DFT results

* CdAs2 [Pna21]: r2SCAN+rVV10 shortest As–As distance 2.40 Å, nearest-neighbour Cd–As distance 2.63 Å
* Cs2LiAcBr6 [P21/c, No. 14]: r2SCAN+rVV10 nearest-neighbour Li–Br distance 2.72 Å, nearest-neighbour Ac–Br distance 3.00 Å, nearest-neighbour Cs–Br distance 3.68 Å
* Cu2GaTe2Se [Cc]: r2SCAN+rVV10 nearest-neighbour Cu–Se distance 2.39 Å, nearest-neighbour Ga–Se distance 2.47 Å, nearest-neighbour Cu–Te distance 2.52 Å
* CaZn2BiSb [P3m1, No. 156]: r2SCAN+rVV10 nearest-neighbour Zn–Sb distance 2.71 Å, nearest-neighbour Zn–Bi distance 2.74 Å, nearest-neighbour Ca–Sb distance 3.20 Å
* Rb3GaS3 [C2/m, No. 12]: r2SCAN+rVV10 nearest-neighbour Ga–S distance 2.25 Å, nearest-neighbour Rb–S distance 3.19 Å
* ZrTa2Ga4 [I4/mmm, No. 139]: r²SCAN shortest Ga–Ga distance 2.57 Å, shortest Ta–Ta distance 2.74 Å, nearest-neighbour Zr–Ga distance 2.83 Å
* NiRh4Pt4 [I4/mmm, No. 139]: r²SCAN shortest Rh–Rh distance 2.66 Å, shortest Pt–Pt distance 2.69 Å, nearest-neighbour Ni–Pt distance 2.70 Å
* YTaRu2 [Fm-3m]: r²SCAN nearest-neighbour Ta–Ru distance 2.82 Å, nearest-neighbour Y–Ru distance 2.82 Å
* Sc39N34 [P-3m1, No. 164]: r²SCAN nearest-neighbour Sc–N distance 2.15 Å
* La2CuPtO6 [P21/m]: r²SCAN nearest-neighbour Cu–O distance 1.93 Å, nearest-neighbour Pt–O distance 2.03 Å, nearest-neighbour La–O distance 2.37 Å
* bcc chromium: r²SCAN shortest Cr–Cr distance 2.56 Å
* LiGa4AlTe8 [P-42m]: r2SCAN+rVV10 nearest-neighbour Ga–Te distance 2.60 Å, nearest-neighbour Al–Te distance 2.64 Å, nearest-neighbour Li–Te distance 2.70 Å
* LaIn2 [Fd-3m, No. 227]: r²SCAN shortest In–In distance 3.07 Å, nearest-neighbour La–In distance 3.60 Å
* Ca6Pd5Cu [Immm, No. 71]: r²SCAN nearest-neighbour Ca–Pd distance 3.02 Å, nearest-neighbour Ca–Cu distance 3.05 Å
* K2AgMnCl5 [Cmc21, No. 36]: r2SCAN+U+rVV10 nearest-neighbour Mn–Cl distance 2.44 Å, nearest-neighbour Ag–Cl distance 2.51 Å, nearest-neighbour K–Cl distance 3.03 Å
* ZrIr5 [Cmmm, No. 65]: r²SCAN shortest Ir–Ir distance 2.69 Å, nearest-neighbour Zr–Ir distance 2.76 Å
* Fr2Au2P2Se6 [C2/m]: r2SCAN+rVV10 nearest-neighbour P–Se distance 2.14 Å, nearest-neighbour Au–Se distance 2.41 Å, nearest-neighbour Fr–Se distance 3.74 Å
* C6H12BNO6 [C2221, No. 20]: r2SCAN+rVV10 nearest-neighbour H–N distance 1.02 Å, nearest-neighbour C–H distance 1.09 Å, nearest-neighbour C–O distance 1.22 Å, nearest-neighbour B–O distance 1.43 Å
* YSc3 [P63/mmc, No. 194]: r²SCAN shortest Sc–Sc distance 3.29 Å, nearest-neighbour Y–Sc distance 3.38 Å
* C18H14N4O2S [P-1, No. 2]: r2SCAN+rVV10 nearest-neighbour C–H distance 1.08 Å, nearest-neighbour O–N distance 1.23 Å, nearest-neighbour C–N distance 1.33 Å, shortest C–C distance 1.38 Å, nearest-neighbour C–S distance 1.77 Å
* Li2CoCrS4 [C2/m, No. 12]: r²SCAN nearest-neighbour Co–S distance 2.31 Å, nearest-neighbour Cr–S distance 2.39 Å, nearest-neighbour Li–S distance 2.50 Å
* MgHfPd2Cu2Al2 [P-4m2, No. 115]: r²SCAN nearest-neighbour Cu–Al distance 2.68 Å, nearest-neighbour Hf–Pd distance 2.68 Å, nearest-neighbour Mg–Cu distance 2.68 Å, nearest-neighbour Pd–Al distance 2.68 Å
* Ba2Pd6AgSb [C2/m, No. 12]: r²SCAN nearest-neighbour Pd–Sb distance 2.58 Å, nearest-neighbour Pd–Ag distance 2.72 Å, nearest-neighbour Ba–Pd distance 3.32 Å
* Rb2KV2F7 [I4/mmm, No. 139]: r2SCAN+U nearest-neighbour V–F distance 2.07 Å, nearest-neighbour Rb–F distance 2.80 Å, nearest-neighbour K–F distance 2.90 Å
* RhPt3Al4 [R3, No. 146]: r²SCAN nearest-neighbour Rh–Al distance 2.54 Å, nearest-neighbour Pt–Al distance 2.56 Å
* Ba5Sr2Nb3O15 [I4, No. 79]: r²SCAN nearest-neighbour Nb–O distance 1.85 Å, nearest-neighbour Sr–O distance 2.43 Å, nearest-neighbour Ba–O distance 2.68 Å
* Sr2Fe2P2N [C2/m, No. 12]: r²SCAN nearest-neighbour Fe–N distance 1.85 Å, nearest-neighbour Fe–P distance 2.34 Å, nearest-neighbour Sr–N distance 2.70 Å
* TlEuOs2O8 [C2/c]: r²SCAN nearest-neighbour Os–O distance 1.77 Å, nearest-neighbour Eu–O distance 2.35 Å, nearest-neighbour Tl–O distance 2.80 Å
* PbC4O4 [I41/amd]: r²SCAN shortest C–C distance 1.21 Å, nearest-neighbour C–O distance 1.26 Å, nearest-neighbour Pb–O distance 2.58 Å
* Mn3TeS8 [R-3m, No. 166]: r2SCAN+rVV10 nearest-neighbour Mn–S distance 2.36 Å, nearest-neighbour Te–S distance 2.56 Å
* K2GaNp3O12 [P-1, No. 2]: r2SCAN+U nearest-neighbour Np–O distance 1.91 Å, nearest-neighbour Ga–O distance 1.94 Å, nearest-neighbour K–O distance 2.78 Å
* NbMnAu2 [P4/mmm, No. 123]: r²SCAN nearest-neighbour Mn–Au distance 2.81 Å, shortest Nb–Nb distance 2.89 Å